{"formula": "surface reaction NH2(ads) + O(ads) → NH(ads) + OH(ads) on Al/Rh-terminated RhAl(110)", "xc": "rev-vdW-DF2", "stretched N-H bond length in the TS geometry (bond breaking) [angstrom]": 1.33, "TS H···O distance (bond formation) [angstrom]": 1.20, "transition-state imaginary-mode wavenumber with immobile slab atoms, sign dropped [cm^-1]": 1220, "net adsorbate charge at the transition state from Bader analysis [e]": -1.82, "ZPE correction to Ea,fwd [eV]": -0.14}
{"formula": "N adlayer on the Si-terminated CoSi2(111) surface", "case": "surface cell area 1.12 nm²", "xc": "rev-vdW-DF2", "remark": "not checked against measurements; the surface itself rearranges; at best metastable in rev-vdW-DF2; lies above a mixture of thinner and denser layers in rev-vdW-DF2", "mean reaction energy per adsorbate for forming the adlayer from N2(g), at 5.4 nm⁻² [eV]": 0.02}
{"formula": "loss of one F atom from adsorbed CCF2 to the Ir(111) surface, leaving CCF* and F*", "xc": "RPBE//rev-vdW-DF2", "forward barrier Ea,fwd, referenced to the adsorbed reactant [eV]": 1.00}
{"formula": "amorphous-phase In2O3", "case": "In atom (bonded to 5 O; 2.92 Å from the defect) at an O vacancy holding one H (charge -1; as H on metal; the missing O was bonded to 3 In; nearest metals In at 1.8 Å, In at 1.9 Å, In at 2.2 Å, In at 3.5 Å and In at 3.5 Å)", "xc": "LAK on r2SCAN geometries", "remark": "such values missed their lab check, which had only other elements; a learned potential made the glass; it may ionize in a larger cell; metals trap two of the electrons, and in HSE06 such forms are almost never as stable as charge +1", "¹¹⁵In NQCC (C_Q) [MHz]": -240}
{"formula": "bare amorphous InGaZnO4", "case": "surface Zn atom (bonded to 3 O, and to N of the adsorbate; 1.5 Å below the adsorbate-free surface's top heavy atom; one of 2 alike) beside intact adsorbed SiMe2(NMe2)2, coverage 0.86 per nm²", "xc": "HSE06 ΔSCF on r2SCAN+rVV10 geometries", "remark": "its lab check passed, but had no case like this; one small patch, and a learned potential made the glass", "Zn 2p3/2 binding energy shift relative to the substrate peak [eV]": 0.32}
{"formula": "Ia-3 In2O3 containing 1.9×10²¹ Mo atoms/cm³ in place of 6.25% of the In atoms", "case": "periodic array of neutral dopants, site beside 6 O, at the undoped r2SCAN lattice, site symmetry -3", "xc": "r2SCAN meta-GGA", "remark": "not checked against measurements; another form is close in energy, and other methods may prefer it", "mean Mo nearest-neighbour bond length [angstrom]": 2.123, "off-site displacement of the molybdenum atom [angstrom]": 0.00, "total moment μ_tot per dopant [μ_B]": 2.81, "average distance from the original host atom to its nearest neighbors before substitution [angstrom]": 2.183, "average linear lattice strain if the cell were allowed to relax [%]": -0.094, "doping-induced linear strain coefficient β (ε = βN) [Å³]": -0.49}
{"formula": "the reaction CH3CH2CH2CH* → CH3CH2CH2C* + H* on Si-terminated TiSi(210) (axes b < c < a)", "xc": "optB88-vdW//rev-vdW-DF2", "remark": "not checked against measurements", "ΔE_rxn (species adsorbed separately) [eV]": 0.39}
{"formula": "Ru(PhEt)(chd) adsorbed on Ru(10-11)", "case": "PhEt: ethylbenzene, chd: 1,3-cyclohexadiene", "xc": "rev-vdW-DF2", "remark": "this method missed its lab check on binding energies", "harmonic Gibbs free energy of adsorption at 10 Pa and 200 °C [eV]": -0.78, "harmonic Gibbs free energy of adsorption at 10 Pa and 300 °C [eV]": -0.49, "harmonic Gibbs free energy of adsorption at 10 Pa and 400 °C [eV]": -0.20}
{"formula": "fcc Cu(100) with 7.8 × 10¹⁴ Al atoms/cm², randomly deposited and annealed", "case": "averaged over 2 configurations, surface cell area 102 Å²", "xc": "r2SCAN meta-GGA", "remark": "the added atoms have clustered", "mean length of the Cu–Al bonds joining the added atoms to the substrate [angstrom]": 2.55}
{"formula": "the Σ43 (335)[1-10] symmetric tilt grain boundary in CsCl-type NiAl", "xc": "RPBE", "remark": "not checked against measurements; a lower structure may exist; may depend on the cell's size", "grain-boundary energy, γGB [J m-2]": 0.806}
{"formula": "amorphous SiO2 with 4.1 OH per 100 Å² of surface", "case": "reaction O-H* + Ru(EtCp)2 → O-Ru(EtCp)* + EtCpH (Ru(EtCp)2 = bis(ethylcyclopentadienyl)ruthenium) at a full inhibitor layer of butyltrihydroxysilane (bound by Si(nBu)(OH)3 + H* → SiC4H11O2* + H2O; 2.8 per nm²), less one molecule per cell,, 1.45 nm² supercell", "xc": "HSE06-D3(BJ)//r2SCAN+rVV10", "remark": "not checked against measurements; one patch of a glass that a learned potential made; the separated products may be too high; the slab has a lower form", "ΔE, separated reactants → separated products [eV]": 1.42}
{"formula": "wurtzite ZnO", "case": "fluorine at the oxygen position neighboring a missing zinc atom, charge +1, spin 1, about Cs symmetry, nucleus: Zn with 4 O at 1.94 to 2.01 Å, 2.01 Å from the atom with the most spin, mean of 2 alike, the higher in isotropic coupling's size of 2 such", "xc": "DD-PBE0 on HSE06 geometries", "eQV_zz/h (⁶⁷Zn) [MHz]": 17.1, "∫(ρ↑ − ρ↓) dV over the atom's Voronoi cell [electrons]": 0.006}